First-principles data

Task: estimate the HSE06 on r2SCAN geometries result for an O atom (bonded to 1 In and 3 Zn; 3.41 Å from the defect) at an O vacancy (charge +2; the missing O was bonded to 2 In and 2 Zn; nearest metals Zn at 2.3 Å, In at 2.5 Å, In at 2.7 Å, Zn at 3.1 Å and Zn at 3.2 Å) in amorphous oxide of In and Zn in the atomic ratio 1:1 (remark: such values missed their lab check; a learned potential made the glass).
Answer: ¹⁷O quadrupolar coupling constant C_Q -2.93 MHz

Q: What does transition-state theory on CCSD(T)//PBE0-D3(BJ) give for the gas-phase reaction ZrCl3(StBu) → ZrCl3(SH) + Me2C=CH2 (remark: not checked against measurements)?
A: The log10 of the high-pressure-limit rate constant in s⁻¹ at 200 °C is -4.8, the log10 of the high-pressure-limit rate constant in s⁻¹ at 300 °C is -1.5 and the log10 of the high-pressure-limit rate constant in s⁻¹ at 400 °C is 0.9.

Q: What does transition-state theory on optB88-vdW//r2SCAN+rVV10 give for the reaction iPrOH → OiPr* + H* (by O-H scission; iPrOH = isopropanol) on clean ruthenium (0001) surface (1.01 nm² slab cell, gas phase at 10 Pa) (remark: r2SCAN+rVV10 missed its lab check on sticking probabilities; assumes that the H is carried off; with estimated vibrations)?
A: The log10(r_net / s⁻¹) per site at 150 °C, competing reactions neglected is 4.3, the log10(r_net / s⁻¹) per site at 250 °C, competing reactions neglected is 3.7, the log10(r_net / s⁻¹) per site at 350 °C, competing reactions neglected is 3.2 and the log10(r_net / s⁻¹) per site at 450 °C, competing reactions neglected is 2.9.

Task: estimate the r2SCAN-D4//ωB97X-D3(BJ) result for gaseous IrO2F (name: fluorodioxoiridium).
Answer: electronic energy difference (triplet minus singlet) 0.20 eV